DFT results

- (1 0 0) In3Sn surface (I4/mmm), 9.4 Å thin film: DFT-r2SCAN (remark: doubtful) density of states within about 0.2 eV of the Fermi level 0.542 states/eV per atom
- Ta4Nb4Mo (I4/mmm): rev-vdW-DF2 (remark: doubtful: it includes the strain energy of another functional's geometry) formation energy -0.05 eV/atom
- Sc3Cu6Ga5 (C2/m), neutral Ga-on-Sc antisite (17-fold site), 28-atom cell: HISS density of states within about 0.4 eV of the Fermi level 0.324 states/eV per atom
- Pb2Se3Sr (Immm): DFT-PBEsol calculated band gap 1.21 eV
- V3O7 (Pmmn), Cl substituting for O (site 1 of 3), 1 in 28: rVV10 substitution energy 1.60 eV
- Hf3S4Te2 (P-3m1), neutral sulfur monovacancy (site 2 of 2), supercell of 36 atoms: TASK density of states within about 0.4 eV of the Fermi level 0.163 states/eV per atom
- Ca5Mg4Y (P4/mmm), neutral yttrium monovacancy, supercell of 40 atoms: DFT-HSE06 density of states within about 0.4 eV of the Fermi level 0.809 states/eV per atom
- (1 0 0) Ca2CuPd2 surface (Fdd2), 7.2 Å thin film: DFT-r2SCAN surface energy 1.11 J/m2
- (11-20) Cu2MgSe2 surface (R-3m), 3.9 Å thin film: DFT-r2SCAN ionization potential 5.17 eV
- Ba2Cu4Zn5 (C2/m): optPBE-vdW density of states within about 0.4 eV of the Fermi level 0.455 states/eV per atom
- Ge4Nb2TaTi3 (Amm2): DFT-r2SCAN formation energy -0.63 eV/atom
- Ni6In2C (P4/mmm), Cl substituting for C, 1 in 4: DFT-HSE06 density of states within about 0.4 eV of the Fermi level 0.416 states/eV per atom
- Au6TiZr (C2/m): DFT-r2SCAN density of states within about 0.4 eV of the Fermi level 0.594 states/eV per atom
- Hf3ZrC4 (P4/mmm), (110) surface, 4.6 Å film: DFT-PBEsol calculated band gap 0.00 eV
- FePt2Au (R-3m), (11-20) surface, 5.5 Å film: DFT-r2SCAN work function 4.90 eV
- TiSi2 (P3212), Ir substituting for Ti, 1 in 9: DFT-PBEsol density of states within about 0.4 eV of the Fermi level 0.364 states/eV per atom